{"compound": "rhombohedral PdAlO₂", "space_group": "No. 166", "method": "GGA-PBEsol", "electronic DOS in a window of about ±0.4 eV centered on the Fermi energy [states/eV per atom]": 0.164, "frequency of the highest optical mode at Γ in the computed cell [cm-1]": 755.5}
{"compound": "monoclinic TiSn₃Se₈", "space_group": "No. 10", "system": "uniaxial strain ∥ [100]: +3.6%", "method": "rev-vdW-DF2", "electronic DOS in a window of about ±0.4 eV centered on the Fermi energy [states/eV per atom]": 0.350, "strain energy [meV/atom]": 8.103, "uniaxial stress (+ tensile, − compressive) [GPa]": 2.738}
{"compound": "orthorhombic Hf₃TeSe", "space_group": "No. 63", "method": "r2SCAN+rVV10", "electronic DOS in a window of about ±0.4 eV centered on the Fermi energy [states/eV per atom]": 0.389}
{"compound": "FeB-type zirconium monogermanide", "method": "r²SCAN", "electronic DOS in a window of about ±0.4 eV centered on the Fermi energy [states/eV per atom]": 0.298, "frequency of the highest optical mode at Γ in the computed cell [cm-1]": 255.1}
{"compound": "trigonal WMoPtAl₉", "space_group": "No. 149", "method": "GGA-PBEsol", "electronic DOS in a window of about ±0.4 eV centered on the Fermi energy [states/eV per atom]": 0.380, "G_VRH [GPa]": 63.20, "VRH Young's modulus [GPa]": 165.3, "elastic modulus C11 [GPa]": 201.2, "elastic modulus C12 [GPa]": 133.0, "elastic modulus C13 [GPa]": 84.43}
{"compound": "monoclinic VMoGe₄", "space_group": "No. 12", "method": "GGA-PBEsol", "electronic DOS in a window of about ±0.4 eV centered on the Fermi energy [states/eV per atom]": 0.382, "G_VRH [GPa]": 128.5, "VRH Young's modulus [GPa]": 305.5, "frequency of the highest optical mode at Γ in the computed cell [cm-1]": 277.2, "ν (Hill average)": 0.188, "longitudinal wave speed c_L in a polycrystal [km s⁻¹]": 6.346}
{"compound": "monoclinic NbPtS₃Se", "space_group": "No. 6", "method": "LDA", "electronic DOS in a window of about ±0.4 eV centered on the Fermi energy [states/eV per atom]": 0.424}
{"compound": "trigonal Sb₅AlN₃P₃", "space_group": "No. 156", "system": "with the lattice vectors of In₅AlN₃P₃", "method": "GGA-PBEsol", "electronic DOS in a window of about ±0.4 eV centered on the Fermi energy [states/eV per atom]": 0.342}